BaGe3 [P63/mmc]
functional: PBEsol
ω_ln: 8.6 meV
intrinsic London penetration depth: 48 nm
superconducting coherence length in the clean limit: 140 nm
superconducting gap variation over the Fermi surface: 60 %
λ × mean-squared phonon energy: 116 meV²

cubic HfTaNb2 [No. 225]
functional: PBEsol
ω_ln: 10.0 meV
intrinsic London penetration depth: 44 nm
superconducting coherence length in the clean limit: 8 nm
superconducting gap variation over the Fermi surface: 14 %
λ × mean-squared phonon energy: 341 meV²

CuBe [P213]
functional: PBEsol
ω_ln: 22.4 meV
intrinsic London penetration depth: 37 nm
superconducting coherence length in the clean limit: 131 nm
superconducting gap variation over the Fermi surface: 63 %
λ × mean-squared phonon energy: 775 meV²

orthorhombic ScBe2B [No. 63], spin-orbit: if heavy
functional: r2SCAN
ω_ln: 29.7 meV
r2SCAN London penetration depth λ_L in the clean limit, including any SOC correction: 51 nm
clean-limit coherence length (r2SCAN, with any SOC correction): 168 nm
relative spread of the superconducting gap over the Fermi surface (r2SCAN, with any SOC correction): 78 %
r2SCAN λ⟨ω²⟩ with spin-orbit correction where applied: 951 meV²

Li3MgB6C6 [P-31m], spin-orbit: if heavy
functional: r2SCAN
ω_ln: 64.8 meV
r2SCAN London penetration depth λ_L in the clean limit, including any SOC correction: 81 nm
clean-limit coherence length (r2SCAN, with any SOC correction): 8 nm
relative spread of the superconducting gap over the Fermi surface (r2SCAN, with any SOC correction): 128 %
r2SCAN λ⟨ω²⟩ with spin-orbit correction where applied: 5841 meV²

Heusler Ru2TiAl, spin-orbit: if heavy
functional: r2SCAN
ω_ln: 22.4 meV
r2SCAN London penetration depth λ_L in the clean limit, including any SOC correction: 50 nm
clean-limit coherence length (r2SCAN, with any SOC correction): 195 nm
relative spread of the superconducting gap over the Fermi surface (r2SCAN, with any SOC correction): 56 %
r2SCAN λ⟨ω²⟩ with spin-orbit correction where applied: 309 meV²

Sc3TcC4 [Immm]
functional: r2SCAN
ω_ln: 46.4 meV
clean-limit London penetration depth (r2SCAN): 88 nm
intrinsic coherence length ξ_0 from r²SCAN: 967 nm
spread of SC gap Δ(k) over the FS, r2SCAN: 123 %
r2SCAN-calculated λ × mean-squared phonon energy: 1258 meV²

Zr4Nb4Ni [Cmcm]
functional: PBEsol
remark: relaxed again into space group Fmmm
ω_ln: 12.9 meV
intrinsic London penetration depth: 73 nm
superconducting coherence length in the clean limit: 14 nm
superconducting gap variation over the Fermi surface: 42 %
λ × mean-squared phonon energy: 275 meV²

Mg3B5C [P-6m2]
functional: PBEsol
ω_ln: 64.8 meV
intrinsic London penetration depth: 39 nm
superconducting coherence length in the clean limit: 293 nm
superconducting gap variation over the Fermi surface: 245 %
λ × mean-squared phonon energy: 2484 meV²

cubic LiTiAl6 [No. 225], spin-orbit: if heavy
functional: r2SCAN
ω_ln: 25.3 meV
r2SCAN λ⟨ω²⟩ with spin-orbit correction where applied: 240 meV²

tetragonal Ra5ThAu2Hg2 [No. 123]
functional: PBEsol
ω_ln: 4.6 meV
intrinsic London penetration depth: 78 nm
superconducting coherence length in the clean limit: 309 nm
superconducting gap variation over the Fermi surface: 67 %
λ × mean-squared phonon energy: 21 meV²

rock-salt ZrN [Fm-3m]
functional: PBEsol
ω_ln: 32.3 meV
intrinsic London penetration depth: 29 nm
superconducting coherence length in the clean limit: 100 nm
superconducting gap variation over the Fermi surface: 43 %
λ × mean-squared phonon energy: 1152 meV²